Computed values

Q: What does r2SCAN ΔSCF on r2SCAN+rVV10 geometries give for a surface Zr atom (bonded to 6 O, and to N of the adsorbate; 1.2 Å below the adsorbate-free surface's top heavy atom) beside the adsorbed product of the step (O)2Zr(NMe2)2* + H2O → (O)2Zr(NMe2)(OH)* + HNMe2 (earlier: Zr(NMe2)4 binds at O-H and loses NMe2 as HNMe2, then the grafted group loses NMe2 as HNMe2 to another O-H) on hydroxylated monoclinic ZrO2 (-111) facet with 4.5 μ-OH groups per nm² (θ = 0.75 nm⁻²) (remark: its lab check passed, but had no case like this; its calibration, in a metal, may not carry over; the product may have lower forms; less sure for a transition metal in a compound)?
A: The binding energy E_b of the zirconium 3d5/2 level with respect to the vacuum level of the surface without adsorbates (calibrated to one measured line) is 186.11 eV.

Task: estimate the DFT-HSE06 result for Al3Ni (space group Pnma) (after r2SCAN structural relaxation, unit cell with c < a < b).
Answer: mean Fermi velocity v_F 8.69 ×10⁵ m/s